{"formula": "CuPt-type In0.5Ga0.5P", "xc": "r²SCAN", "incompressibility [GPa]": 75}
{"formula": "NF3", "sg": "P63", "case": "(11-20) surface", "xc": "r2SCAN+rVV10", "E_surf [J m-2]": 0.08}